{"formula": "La2NiO4", "sg": "I4/mmm, No. 139", "case": "applied [100]–[001] shear of +5.4%", "xc": "MACE-MPA-0 (machine-learned potential)", "remark": "not the ground state", "E(ε) − E(0) [meV/atom]": 8.998, "shear stress τ [GPa]": 3.910}